amorphous SiO2 surface with an F coverage of 4.1 nm⁻², ligand transfer F* + B(CH3)3 → CH3* + BF(CH3)2, which hands CH3 to a top Si atom (originally bonded to 3 O and 1 F), 1.45 nm² cell
functional: transition-state theory on r2SCAN+rVV10
remark: this method missed its lab check on barriers; one patch of a glass that a learned potential made; the surface is metastable, as it has a lower form
log10 of the pseudo-first-order rate constant in s⁻¹ per free site, from the gas at 1 Torr and 150 °C: -19.1
log10 of the pseudo-first-order rate constant in s⁻¹ per free site, from the gas at 1 Torr and 250 °C: -15.5
log10 of the pseudo-first-order rate constant in s⁻¹ per free site, from the gas at 1 Torr and 350 °C: -13.0
log10 of the rate constant (s⁻¹) from the adsorbed state at 150 °C: -12.2
log10 of the rate constant (s⁻¹) from the adsorbed state at 250 °C: -7.7
log10 of the rate constant (s⁻¹) from the adsorbed state at 350 °C: -4.6